DFT results

| crystal | space group | theory | remark | result |
|---|---|---|---|---|
| tetragonal YCu₂Ge₂ | P4/nmm | r2SCAN | - | number of electrons in occupied 4d states per Y atom 2.2; band center ε_4d − E_F of occupied Y states -2.77 eV; number of electrons in occupied 3d states per Cu atom 9.7; band center ε_3d − E_F of occupied Cu states -3.69 eV; number of electrons in occupied 4s states per Ge atom 1.5; band center ε_4s − E_F of occupied Ge states -8.99 eV |
| K3Mn2Cl7 | I4/mmm | r2SCAN+U+rVV10 | - | electron effective mass m* 4.00 m₀ |
| rhombohedral MgNi₂Sn₄ | R-3m | r2SCAN | metallic, and in good metals electrons carry most of the heat | bulk/shear modulus ratio 1.82; longitudinal speed of sound 4.32 km/s; transverse sound velocity 2.43 km/s; Debye velocity 2.70 km/s; Debye temp. 294 K; theoretical minimum κ_L 0.68 W/m-K |
| monoclinic Li₂TcF₇ | C2/c | r2SCAN | - | calculated min. direct gap 2.21 eV |